DFT results

We ran HSE06 ΔSCF on r2SCAN+rVV10 geometries on a Cl atom (bonded to Ta; Cl-Ta 2.29 Å; one of 2 alike) of intact adsorbed TaCl5 on fluorinated monoclinic HfO2(-111), with 18.3 F per nm² (coverage 0.76 per nm²) (remark: not checked against measurements; the surface is metastable, as it has a lower form; partly dissociated, with a bond stretched by over 18%; a bond of the surface opens) and found that its core-level Cl 2p3/2 binding-energy shift (relative to Cl bonded to Ta in gaseous TaCl5, a mean over 5 such atoms) is -0.06 eV.